Calculated properties

ALD surface step Ir(CH2CHCH2)(CO)3* + O* → Ir(CH2CHCH)(CO)3* + OH* on Ir(211) with 7.7 nm⁻² of preadsorbed O, surface cell area 1.82 nm²
functional: harmonic transition-state theory on optB88-vdW//rev-vdW-DF2
remark: the same calculation in rev-vdW-DF2 missed its lab check on clean surfaces' barriers; an adsorbed state may be short-lived; it may split as it lands; only an estimate, as no saddle converged; may be too fast, as any rise to the separated fragments isn't counted
log10 of the site-normalized forward rate constant in s⁻¹ at unit coverages, 200 °C: 2.2
log10 of the site-normalized forward rate constant in s⁻¹ at unit coverages, 300 °C: 4.1
log10 of the site-normalized forward rate constant in s⁻¹ at unit coverages, 400 °C: 5.4

reaction Rh(MeCp)(chd)* + O* → Rh(cyclo[CH2CHCHCHCHCH])(MeCp)* + OH* on Rh(100), chd: 1,3-cyclohexadiene
functional: harmonic transition-state theory on optB88-vdW//rev-vdW-DF2
remark: the same calculation in rev-vdW-DF2 missed its lab check on barriers; an adsorbed state has a lower form, perhaps behind a barrier; a lower minimum lies just before the saddle
log10 of the site-normalized forward rate constant in s⁻¹ at unit coverages, 200 °C: 13.0
log10 of the site-normalized forward rate constant in s⁻¹ at unit coverages, 300 °C: 13.1
log10 of the site-normalized forward rate constant in s⁻¹ at unit coverages, 400 °C: 13.1

reaction Ru(PhEt)(chd)* → Ru(chd)* + PhEt* on Ru(10-15) precovered with 5.9 O per nm², 1.69 nm² cell, PhEt: ethylbenzene, chd: 1,3-cyclohexadiene
functional: harmonic transition-state theory on r²SCAN+rVV10//rev-vdW-DF2
remark: the same calculation in rev-vdW-DF2 missed its lab check on clean surfaces' barriers; a bond is so stretched that an adsorbate may be little more than its pieces; the layer rearranges into a higher form than its reference, and a lower one may exist; the search may have missed a lower arrangement of the layer; may be too fast, as any rise to the separated fragments isn't counted
log10 of the forward rate coefficient in s⁻¹ at 200 °C: 12.3
log10 of the forward rate coefficient in s⁻¹ at 300 °C: 12.5
log10 of the forward rate coefficient in s⁻¹ at 400 °C: 12.7

elementary step (CH3)2NNH2* → CH3N(CH2)NH2* + H* on F-covered Mo(110) with 10.7 preadsorbed F atoms per nm², surface cell area 1.12 nm²
functional: harmonic transition-state theory on optB88-vdW//rev-vdW-DF2
remark: the same calculation in rev-vdW-DF2 missed its lab check on clean surfaces' barriers; the layer rearranges into a higher form than its reference, and a lower one may exist; the layer has a lower arrangement that the search missed; the barrier may be too high, as the path starts above the reactants' lowest state; may be too fast, as any rise to the separated fragments isn't counted
log10 of the forward rate coefficient in s⁻¹ at 200 °C: 4.9
log10 of the forward rate coefficient in s⁻¹ at 300 °C: 6.4
log10 of the forward rate coefficient in s⁻¹ at 400 °C: 7.3